Computed values

Within r²SCANh, ordered In₀.₈Al₀.₂As (R3m) is found to have a V/N of 27.1 Å3/atom.
In experiments on unstrained MgTiO3 (R-3), the thermal conductivity is 6.7 W/(m K) (ceramic, 298 K, 1.7% porosity). Within PET-OMAD-S (machine-learned potential), LiNbO3-type MgTiO₃ (R3c) (-1.5% [0001] uniaxial strain) is found to have a directionally averaged lattice thermal conductivity κ_L at 300 K of 11.57 W/(m·K), a lattice thermal conductivity perpendicular to the c axis at 300 K of 11.67 W/(m·K), a lattice thermal conductivity κ_L along c at 300 K of 11.37 W/(m·K) and a mean phonon thermal conductivity κ_ph at 300 K, excluding phonon-isotope scattering of 11.69 W/(m·K).
BaCaMg intermetallic (I4mm) was studied in DFT-PBEsol, where its frequency of the lowest Γ-point optical mode (negative values denote imaginary frequencies) equals 91.29 cm⁻¹.
Experimentally, unstrained YN (Fm-3m) has a band gap of 1.5 eV. Within QSGW, rock-salt YN (Fm-3m) (+3% uniaxial strain along [001]) is found to have a computed band gap of 1.36 eV.
Within DFT-PBEsol, ZrCo₂In intermetallic (Immm) is found to have a V/N of 14.8 Å3/atom.
MgSn₂ intermetallic (R32) was studied in DFT-PBEsol, where its direction-averaged Drude plasma frequency equals 7.823 eV, its ω_p (basal plane) equals 8.358 eV, its ρ × λ (directional average) equals 8.968 10⁻¹⁶ Ω m², its basal-plane ρλ equals 8.246 10⁻¹⁶ Ω m² and its ρλ product along [001] equals 10.87 10⁻¹⁶ Ω m².
Within DFT-HSE06, HgZn3S2Se2 (Pm) is found to have a computed band gap of 1.82 eV.
Ga₃P₂Sb (I4̄m2) (under 6 GPa pressure) was studied in DFT-PBEsol, where its V/N equals 21.1 Å3/atom.
Within DFT-PBEsol, Ti₂TaMo₃ intermetallic (Cmmm) is found to have a θ_D^el of 260.0 K.
Within HISS, YPdP (yttrium palladium phosphide) (P6₃/mmc) (biaxially strained by +2% in the (0001) plane) (remark: doubtful: the k-mesh, or the interpolation on it, may be too coarse) is found to have an average DOS within approximately ±0.2 eV of the Fermi level of 0.221 states/eV per atom.
NiAg4Sn (C2/m) was studied in AM05, where its V/N equals 16.6 Å3/atom.
LaCuGa2Al (Imm2) (on the lattice of LaPtGa2Al) was studied in DFT-HSE06, where its computed band gap equals 0.00 eV.
Within PBE0@PBE, NaLiS (sodium lithium sulfide) (P4/nmm) is found to have a computed band gap of 4.92 eV.
Within SevenNet-l3i5 (machine-learned potential), CuSiAsSe (R3m) (remark: without LO-TO splitting) is found to have a top zone-centre optical mode of 351 cm⁻¹.
Within DFT (LDA), AlB2-type ZrB₂ (biaxially strained by -1% in the (101̄0) plane) is found to have an average DOS within approximately ±0.2 eV of the Fermi level of 0.101 states/eV per atom, a strain energy per atom of 4.181 meV/atom and a mean biaxial stress (tension positive) of -6.893 GPa.
Within DFT-r2SCAN, Hf₃SiO₈ (I4̄2m) (remark: without LO-TO splitting) is found to have a top zone-centre optical mode of 857 cm⁻¹.
Within DFT-r2SCAN, GdYMn₂Fe₂Si₄ (C222) (remark: doubtful) is found to have a formation enthalpy of -0.59 eV atom⁻¹.
Na₃Ag₃Sb₂ (sodium silver antimonide) (R3̄m) was studied in r²SCAN+rVV10 (remark: doubtful), where its average electron effective mass equals 0.19 m_0.
Cu3TaSeS2Te (Cm) was studied in r²SCAN+D3(BJ) (remark: doubtful: it includes the strain energy of another functional's geometry), where its mixing enthalpy with respect to R3m Cu₃TaS₃Te and R3m Cu₃TaSe₃Te equals -0.213 meV/atom.
Within DFT-HSE06, ordered Mg₀.₇₅Zn₀.₂₅S₀.₇₅Te₀.₂₅ (R3m) (same cell size and shape as Cd₃ZnS₃Te) is found to have an average nearest-neighbor distance of 2.517 Å and an avg. NN distance at the Mg site (4 neighbors) of 2.597 Å.
Within DFT-PBEsol, ScInO₃ (scandium indium oxide) (R3̄) is found to have a bulk modulus B_0 of 177 GPa.
Cs2K2Mg4SbAs3 (I4mm) (+1.5% biaxial strain in the (001) plane, other dimensions held) was studied in DFT-HSE06 (remark: without LO-TO splitting), where its top zone-centre optical mode equals 302 cm⁻¹.
Within DFT-PBEsol, RbZnGaBr6 (P312) is found to have a shear modulus (VRH average) of 6.90 GPa, a Young's modulus (Voigt–Reuss–Hill average) of 18.21 GPa, a second-order elastic constant C11 of 36.11 GPa, a second-order elastic constant C12 of 16.32 GPa and a second-order elastic constant C13 of 10.21 GPa.
Ag2HgGeSSe3 (Cm) was studied in DFT-PBEsol, where its frequency of the lowest Γ-point optical mode (negative values denote imaginary frequencies) equals 20.33 cm⁻¹.